We ran r2SCAN+rVV10 on one Kr atom in amorphous Si4O5N2 (at one cell's bottleneck, in a ring of 6 Si, 1 N and 5 O atoms, centred 1.96 Å from the nearest atom of the undisturbed glass, closest contact Kr to O 2.61 Å, at the transition state) (remark: a learned potential made the glass) and found that its Bader charge of Kr is 0.01 e, its largest displacement of an atom of the glass is 0.68 Å and its strain energy of the glass is 1.20 eV.
We ran r2SCAN+rVV10 on one Kr atom in vitreous HfSiO4 (at one cell's lowest site, centred 2.59 Å from the nearest atom of the undisturbed glass, closest contact Kr to O 2.82 Å, at rest) (remark: a learned potential made the glass) and found that its Bader charge of Kr is 0.02 e, its largest displacement of an atom of the glass is 0.26 Å and its strain energy of the glass is 0.14 eV.